{"formula": "InGaZnO4 in a low-density amorphous state at 5.24 g/cm³", "case": "In atom (with a share of the trapped electrons; neighbours O at 2.07, 2.12 and 2.23 Å; nearest metal Ga at 2.67 Å; 1.41 Å from the defect) at an O vacancy (charge 0; the missing O was bonded to 1 In, 1 Ga and 1 Zn; nearest metals In at 1.4 Å, Ga at 1.4 Å, Zn at 2.6 Å, Zn at 3.4 Å and Zn at 3.5 Å)", "xc": "r2SCAN", "remark": "not checked against measurements; a learned potential made the glass; with the core hole its sign may differ", "initial-state contribution to the In 1s binding energy shift from the average over In atoms in the defect-free film [eV]": 0.54, "ΔEB(In 1s, initial state) with respect to the same site in the defect-free cell [eV]": 0.58}